First-principles data

When Ba3In2As3P in C2 is calculated with PBEsol, the V/N is 30.8 Å³/atom. When MgZn6O7 in Imm2 is calculated with MACE-MPA-0 (machine-learned potential), the V/N is 12.4 Å³/atom.